Simulation summary

DFT (PBEsol) gives Zr3AlC (Pm-3m) a near-Fermi-level density of states (DOS, window half-width ≈ 0.2 eV) of 0.451 states/eV per atom, a polycrystalline shear modulus in the Voigt-Reuss-Hill approximation of 85.29 GPa, a Hill-averaged Young's modulus of 213.9 GPa, an elastic constant C11 of 297.5 GPa, an elastic constant C12 of 68.57 GPa and an elastic constant C44 of 69.94 GPa.

optB88-vdW predicts that Lu₂Mg (P6₃/mmc) (constrained to the Lu₂In lattice) has a near-Fermi-level density of states (DOS, window half-width ≈ 0.2 eV) of 1.198 states/eV per atom.

HISS+SOC gives V₃N₂ (R3̄c) (constrained to the Nb₃N₂ lattice) a near-Fermi-level density of states (DOS, window half-width ≈ 0.2 eV) of 0.380 states/eV per atom.

hybrid DFT (HSE06) predicts that CuO (P42/mmc) (+2.4% uniaxial strain along [001], other dimensions held) has a near-Fermi-level density of states (DOS, window half-width ≈ 0.2 eV) of 0.386 states/eV per atom and an average Fermi velocity of 3.890 10⁵ m/s.

rSCAN gives CaAgGa2Si (Imm2) (on the lattice of CaCuGa2Si) a near-Fermi-level density of states (DOS, window half-width ≈ 0.2 eV) of 0.185 states/eV per atom.

DFT (PBEsol) gives Ir₃Mg (Cmmm) a near-Fermi-level density of states (DOS, window half-width ≈ 0.2 eV) of 0.771 states/eV per atom, an average Fermi velocity of 4.989 10⁵ m/s, a polycrystalline shear modulus in the Voigt-Reuss-Hill approximation of 140.5 GPa, a Hill-averaged Young's modulus of 359.5 GPa, an orientationally averaged unscreened plasma frequency of 7.021 eV and a direction-averaged ρλ of 6.582 10⁻¹⁶ Ω m².

hybrid DFT (HSE06) predicts that LaSc₂In (P4/mmm) has a near-Fermi-level density of states (DOS, window half-width ≈ 0.2 eV) of 0.861 states/eV per atom and an average Fermi velocity of 3.155 10⁵ m/s.

optPBE-vdW gives HfPd3 (Pm-3m) a near-Fermi-level density of states (DOS, window half-width ≈ 0.2 eV) of 0.385 states/eV per atom and an average Fermi velocity of 2.315 10⁵ m/s.